Calculated properties

Formula, Symmetry, Method, AFQMC correction to the cohesive energy [eV per atom]
LiSrAs, Pnma, AFQMC on cohesion (against r²SCAN), -0.05
Cs₂TeSe₄, C2/m, AFQMC on cohesion (against r²SCAN+rVV10), -0.10